DFT results

We ran PET-OMat-S (machine-learned potential) on ordered IrCoSi₀.₅Ge₀.₅ (#99) (1/1 superlattice) and found that its arithmetic mean of the Voigt and Reuss shear moduli is 59.32 GPa, its polycrystalline Young's modulus (Hill) is 163.4 GPa, its highest zone-center phonon frequency of the computed cell is 431.4 1/cm, its ν (Hill average) is 0.378, its aggregate compressional wave velocity V_P is 4.864 km/s and its v_t (polycrystal) is 2.156 km/s.

We ran r2SCAN+rVV10 on 3R-WSe₂ (#160) and found that its arithmetic mean of the Voigt and Reuss shear moduli is 35.83 GPa, its polycrystalline Young's modulus (Hill) is 87.18 GPa, its stiffness matrix element C11 is 203.2 GPa, its stiffness matrix element C12 is 43.07 GPa, its stiffness matrix element C13 is 13.23 GPa and its stiffness matrix element C33 is 43.64 GPa. As measured, WSe2 (P63/mmc) has a Young's modulus of 258.6 GPa (monolayer).

We ran EAM (force field) on Ta₄CoNi (#65) (2/2 superlattice) and found that its arithmetic mean of the Voigt and Reuss shear moduli is 50.10 GPa, its polycrystalline Young's modulus (Hill) is 136.3 GPa, its ν (Hill average) is 0.361, its aggregate compressional wave velocity V_P is 3.923 km/s, its v_t (polycrystal) is 1.831 km/s and its elastic Debye temperature θ_D is 245.7 K.

When ordered Hg₀.₇₅Zn₀.₂₅Se₀.₂₅S₀.₂₅Te₀.₅ (#156) (1/1 superlattice) is calculated with Stillinger-Weber (force field), the arithmetic mean of the Voigt and Reuss shear moduli is 18.15 GPa, the polycrystalline Young's modulus (Hill) is 48.75 GPa, the stiffness matrix element C11 is 73.17 GPa, the stiffness matrix element C12 is 39.78 GPa, the stiffness matrix element C13 is 38.64 GPa and the stiffness matrix element C33 is 87.14 GPa.

When RbKCu2C4 (P-4m2) (1 + 1 superlattice) is calculated with PET-OMat-S (machine-learned potential), the arithmetic mean of the Voigt and Reuss shear moduli is 16.73 GPa, the polycrystalline Young's modulus (Hill) is 43.13 GPa, the highest zone-center phonon frequency of the computed cell is 1969 1/cm and the ν (Hill average) is 0.289.

When NaCuMnTeSe (#156) (1/1 superlattice) is calculated with DFT (PBEsol), the arithmetic mean of the Voigt and Reuss shear moduli is 16.86 GPa, the polycrystalline Young's modulus (Hill) is 44.05 GPa, the stiffness matrix element C11 is 71.03 GPa, the stiffness matrix element C12 is 32.46 GPa, the stiffness matrix element C13 is 21.79 GPa and the stiffness matrix element C33 is 53.24 GPa.

We ran EAM (force field) on Co10CuPd (P-6m2) (1 + 1 superlattice) and found that its arithmetic mean of the Voigt and Reuss shear moduli is 59.30 GPa, its polycrystalline Young's modulus (Hill) is 159.8 GPa, its stiffness matrix element C11 is 249.9 GPa, its stiffness matrix element C12 is 150.4 GPa, its stiffness matrix element C13 is 114.7 GPa and its stiffness matrix element C33 is 311.2 GPa.

We ran PET-OMat-S (machine-learned potential) on ordered CoAlSi₀.₅Ge₀.₅ (#129) (2/2 superlattice) and found that its arithmetic mean of the Voigt and Reuss shear moduli is 69.38 GPa, its polycrystalline Young's modulus (Hill) is 177.6 GPa, its stiffness matrix element C11 is 214.6 GPa, its stiffness matrix element C12 is 65.23 GPa, its stiffness matrix element C13 is 93.87 GPa and its stiffness matrix element C33 is 302.3 GPa.

When Th₂SnPbS₆ (#2) (2/2 superlattice) is calculated with MACE-MPA-0+D3(BJ) (machine-learned potential), the arithmetic mean of the Voigt and Reuss shear moduli is 28.97 GPa, the polycrystalline Young's modulus (Hill) is 75.01 GPa, the ν (Hill average) is 0.295, the aggregate compressional wave velocity V_P is 3.857 km/s, the v_t (polycrystal) is 2.081 km/s and the elastic Debye temperature θ_D is 238.5 K.

When Zr₆CN (#149) is calculated with PET-OMAD-S (machine-learned potential), the arithmetic mean of the Voigt and Reuss shear moduli is 59.19 GPa, the polycrystalline Young's modulus (Hill) is 152.9 GPa, the stiffness matrix element C11 is 199.7 GPa, the stiffness matrix element C12 is 88.54 GPa, the stiffness matrix element C13 is 79.51 GPa and the stiffness matrix element C33 is 209.0 GPa.

When ordered Ta₀.₅Nb₀.₅Co₂ (#51) (2/2 superlattice) is calculated with SevenNet-0 (machine-learned potential), the arithmetic mean of the Voigt and Reuss shear moduli is 55.11 GPa, the polycrystalline Young's modulus (Hill) is 151.8 GPa, the ν (Hill average) is 0.377, the aggregate compressional wave velocity V_P is 5.024 km/s, the v_t (polycrystal) is 2.233 km/s and the elastic Debye temperature θ_D is 321.0 K.

We ran PET-OMat-S (machine-learned potential) on Ta4Al3Si3 (P2/c) (2 + 2 superlattice) and found that its arithmetic mean of the Voigt and Reuss shear moduli is 86.01 GPa, its polycrystalline Young's modulus (Hill) is 217.1 GPa, its ν (Hill average) is 0.262, its aggregate compressional wave velocity V_P is 5.348 km/s, its v_t (polycrystal) is 3.038 km/s and its elastic Debye temperature θ_D is 400.4 K.

We ran PET-OMAD-S (machine-learned potential) on Zr₄RhAg (#65) and found that its arithmetic mean of the Voigt and Reuss shear moduli is 44.08 GPa, its polycrystalline Young's modulus (Hill) is 118.1 GPa, its highest zone-center phonon frequency of the computed cell is 222.0 1/cm, its ν (Hill average) is 0.340, its aggregate compressional wave velocity V_P is 4.716 km/s and its v_t (polycrystal) is 2.323 km/s.

When CoVS₃ (#11) is calculated with MACE-MPA-0 (machine-learned potential), the arithmetic mean of the Voigt and Reuss shear moduli is 42.82 GPa, the polycrystalline Young's modulus (Hill) is 105.7 GPa, the ν (Hill average) is 0.235, the aggregate compressional wave velocity V_P is 5.277 km/s, the v_t (polycrystal) is 3.107 km/s and the elastic Debye temperature θ_D is 411.8 K.

When ordered IrSi₀.₅Ge₀.₅P (#6) (2/2 superlattice) is calculated with PET-OMAD-S (machine-learned potential), the arithmetic mean of the Voigt and Reuss shear moduli is 112.8 GPa, the polycrystalline Young's modulus (Hill) is 281.0 GPa, the ν (Hill average) is 0.245, the aggregate compressional wave velocity V_P is 5.804 km/s, the v_t (polycrystal) is 3.373 km/s and the elastic Debye temperature θ_D is 449.1 K.

We ran MACE-MPA-0 (machine-learned potential) on TaTiSi2 (P21/m) (4 + 4 superlattice) and found that its arithmetic mean of the Voigt and Reuss shear moduli is 95.43 GPa, its polycrystalline Young's modulus (Hill) is 241.2 GPa, its ν (Hill average) is 0.264, its aggregate compressional wave velocity V_P is 6.129 km/s, its v_t (polycrystal) is 3.471 km/s and its elastic Debye temperature θ_D is 466.6 K.

We ran PET-MAD-S 1.6 (machine-learned potential) on rock-salt ZrC and found that its arithmetic mean of the Voigt and Reuss shear moduli is 155.4 GPa, its polycrystalline Young's modulus (Hill) is 374.0 GPa, its stiffness matrix element C11 is 450.6 GPa, its stiffness matrix element C12 is 90.10 GPa, its stiffness matrix element C44 is 140.7 GPa and its ν (Hill average) is 0.203. Measurements on it find a shear modulus of 172 GPa (single crystal, 298 K), a Young's modulus of 400 GPa (ceramic, typical value), a C11 of 472 GPa (rock salt, single crystal), a C12 of 98.7 GPa (single crystal, 298 K, carbon-deficient, ZrC0.89 to ZrC0.94), a C44 of 159.3 GPa (cubic, single crystal, 298 K) and a Poisson's ratio of 0.19 (cubic).

When ordered Cr₄In₀.₅Ga₀.₅ (#83) (1/1 superlattice) is calculated with PET-OMat-S (machine-learned potential) (remark: not the ground state), the arithmetic mean of the Voigt and Reuss shear moduli is 81.43 GPa, the polycrystalline Young's modulus (Hill) is 213.8 GPa, the ν (Hill average) is 0.312, the aggregate compressional wave velocity V_P is 6.159 km/s, the v_t (polycrystal) is 3.216 km/s and the elastic Debye temperature θ_D is 459.6 K.

We ran r2SCAN meta-GGA on Eu₂Li₂Te₂HF (#115) (1/1 superlattice) and found that its arithmetic mean of the Voigt and Reuss shear moduli is 26.38 GPa, its polycrystalline Young's modulus (Hill) is 64.91 GPa, its highest zone-center phonon frequency of the computed cell is 826.8 1/cm, its max. atomic spin moment m_s is 6.824 μB, its ν (Hill average) is 0.230 and its aggregate compressional wave velocity V_P is 3.609 km/s.

We ran PET-MAD-S 1.6 (machine-learned potential) on ordered Hg₀.₅Zn₀.₂₅Cd₀.₂₅S (#8) (1/1 superlattice) and found that its arithmetic mean of the Voigt and Reuss shear moduli is 17.55 GPa, its polycrystalline Young's modulus (Hill) is 47.97 GPa, its highest zone-center phonon frequency of the computed cell is 312.6 1/cm, its ν (Hill average) is 0.367, its aggregate compressional wave velocity V_P is 3.702 km/s and its v_t (polycrystal) is 1.699 km/s.

We ran PET-MAD-S 1.6 (machine-learned potential) on ordered HfTa₀.₅Nb₀.₅Si (#28) (1/1 superlattice) and found that its arithmetic mean of the Voigt and Reuss shear moduli is 101.2 GPa, its polycrystalline Young's modulus (Hill) is 248.7 GPa, its ν (Hill average) is 0.229, its aggregate compressional wave velocity V_P is 5.109 km/s, its v_t (polycrystal) is 3.028 km/s and its elastic Debye temperature θ_D is 386.6 K.

When Cu₃Ni₃C₂ (#155) (1/1 superlattice) is calculated with PET-OMat-S (machine-learned potential), the arithmetic mean of the Voigt and Reuss shear moduli is 58.46 GPa, the polycrystalline Young's modulus (Hill) is 155.0 GPa, the highest zone-center phonon frequency of the computed cell is 665.4 1/cm, the ν (Hill average) is 0.325, the aggregate compressional wave velocity V_P is 5.388 km/s and the v_t (polycrystal) is 2.742 km/s.

We ran WC on SrO (#194) and found that its arithmetic mean of the Voigt and Reuss shear moduli is 51.44 GPa, its polycrystalline Young's modulus (Hill) is 130.7 GPa, its stiffness matrix element C11 is 165.8 GPa, its stiffness matrix element C12 is 73.45 GPa, its stiffness matrix element C13 is 34.08 GPa and its stiffness matrix element C33 is 242.5 GPa. As measured, SrO (Fm-3m) has a Young's modulus of 142.3 GPa (300 K, Hill average of single-crystal elastic constants). As measured, SrO (rock salt, Fm-3m) has a shear modulus of 59.1 GPa (single crystal, 298 K, Hill average from single-crystal constants, ultrasonic pulse).

We ran PET-OMat-S (machine-learned potential) on AlGaSSe₂ (#44) (1/1 superlattice) and found that its arithmetic mean of the Voigt and Reuss shear moduli is 19.25 GPa, its polycrystalline Young's modulus (Hill) is 46.75 GPa, its highest zone-center phonon frequency of the computed cell is 467.2 1/cm, its ν (Hill average) is 0.215, its aggregate compressional wave velocity V_P is 3.978 km/s and its v_t (polycrystal) is 2.398 km/s.